Simulation summary

HSE06 predicts that CdZn2Se2Te (P3m1) (on the lattice of MgZn2Se2Te) has a calculated VBM–CBM gap of 0.81 eV. r²SCAN gives TaMoN2 (Pmm2) (Pmm2 order with 33% unlike pairs) an average volume per atom of 10.4 A^3/atom. optB88-vdW predicts that MgTaCu4 (F-43m) (+1.5% biaxial strain in the (001) plane, other dimensions held) has an average DOS within approximately ±0.2 eV of the Fermi level of 0.743 states/eV per atom. r²SCAN gives Mg2ZnCdO4 (C2/m, No. 12) a m_e* of 0.27 m0. r²SCAN predicts that BaAu2Al2 (P4/nmm, No. 129) (pressurized to 2 GPa) has an average DOS within approximately ±0.2 eV of the Fermi level of 0.563 states/eV per atom. HSE06@PBE predicts that SnGeSi4N8 (Pm) has a calculated VBM–CBM gap of 4.28 eV. HSE06 gives Hf4CoGa (P4/mcc, No. 124) an average volume per atom of 19.1 A^3/atom. r2SCAN+D3(BJ) gives NbW3SSe7 (Cm) a calculated VBM–CBM gap of 0.00 eV.